Simulation summary

an extra Ag atom in phosphosilicate glass with one P to eight Si, mean over cells' lowest sites / r²SCAN (remark: not checked against measurements; the glass is a bond-switching model; charge or spin leaves the guest in some cells; inside a band) / (2+/+) thermodynamic transition level above the valence band edge: -0.81 eV